{"formula": "Ag2GeS3", "sg": "Cc", "xc": "DFT (PBE)", "formation energy [eV per atom]": -0.23, "experimental value": "Ag2GeS3 (Cmc21): formation enthalpy = -198 kJ/mol (298 K, EMF)"}
{"formula": "B5P2As2Sb", "sg": "Imm2", "xc": "SevenNet-l3i5+D3(BJ) (machine-learned potential)", "formation energy [eV per atom]": -0.08}
{"formula": "Tl4C3", "sg": "R-3m", "xc": "PW91", "remark": "doubtful: it includes the strain energy of another functional's geometry", "formation energy [eV per atom]": 1.55}
{"formula": "HfWS4", "sg": "Pc", "xc": "DFT (PBE)", "formation energy [eV per atom]": -0.79}
{"formula": "ordered W0.5Mo0.5O2", "sg": "P-6m2", "xc": "DFT (LDA)", "remark": "doubtful: it includes the strain energy of another functional's geometry", "formation energy [eV per atom]": -2.28}
{"formula": "KInSe2", "sg": "P-4m2", "xc": "WC", "formation energy [eV per atom]": -0.77}
{"formula": "BaZr3O6", "sg": "R32", "xc": "SevenNet-l3i5 (machine-learned potential)", "remark": "doubtful: it relaxed to a cell whose proportions differ from the given one's by over 8%", "formation energy [eV per atom]": -2.87}
{"formula": "TaTiSi2", "sg": "Cmmm", "xc": "DFT (PBE)", "formation energy [eV per atom]": -0.37}
{"formula": "ordered Ga0.5Al0.5As", "sg": "P2/m", "xc": "PET-OMat-S (machine-learned potential)", "formation energy [eV per atom]": -0.22}
{"formula": "HfWN2", "sg": "Cm", "xc": "DFT (r2SCAN)", "remark": "doubtful: it includes the strain energy of another functional's geometry", "formation energy [eV per atom]": -0.96}
{"formula": "ZrS2", "sg": "Fm-3m", "xc": "DFT (PBEsol)", "formation energy [eV per atom]": -1.36, "experimental value": "ZrS2 (hexagonal, P-3m1): formation enthalpy = -577.4 kJ/mol, or -1.995 eV/atom (298 K)"}
{"formula": "LiCo2Al3O8", "sg": "R3m", "xc": "PBE+U", "formation energy [eV per atom]": -2.57}
{"formula": "Ta2Se", "sg": "P4/nmm", "xc": "r²SCAN+rVV10", "remark": "doubtful: it includes the strain energy of another functional's geometry", "formation energy [eV per atom]": -0.51}
{"formula": "BiPb2TaO6", "sg": "C2/m", "xc": "DFT (r2SCAN)", "formation energy [eV per atom]": -1.92}
{"formula": "Zn6S5Te", "sg": "P3m1", "xc": "DFT (PBE)", "formation energy [eV per atom]": -0.72}
{"formula": "MgCdCo4O6", "sg": "P3m1", "xc": "DFT (PBE)", "formation energy [eV per atom]": -1.02}
{"formula": "WReS4", "sg": "P-3m1", "xc": "optB88-vdW", "remark": "doubtful: it includes the strain energy of another functional's geometry", "formation energy [eV per atom]": -0.72}
{"formula": "Zn3TeO6", "sg": "R3", "xc": "DFT (PBEsol)", "formation energy [eV per atom]": -1.31}
{"formula": "GeSb2Se2Te2", "sg": "Imm2", "xc": "DFT (PBEsol)", "formation energy [eV per atom]": -0.08}
{"formula": "Hf5NbN6", "sg": "P-3m1", "xc": "DFT (PBE)", "formation energy [eV per atom]": -1.63}
{"formula": "Ge2As2Te5", "sg": "P3m1", "case": "29% unlike-species pairs, P3m1 ordering", "xc": "MACE-MPA-0 (machine-learned potential)", "remark": "doubtful: it includes the strain energy of another functional's geometry", "formation energy [eV per atom]": -0.07}
{"formula": "MoCo2Al", "sg": "P4/mmm", "xc": "SevenNet-0 (machine-learned potential)", "formation energy [eV per atom]": -0.22}
{"formula": "ordered Ge0.75Sn0.25", "sg": "P63mc", "xc": "PET-OMat-S (machine-learned potential)", "formation energy [eV per atom]": 0.04}
{"formula": "GaB5N5P", "sg": "P3m1", "xc": "DFT (LDA)", "remark": "doubtful: it includes the strain energy of another functional's geometry", "formation energy [eV per atom]": -0.57}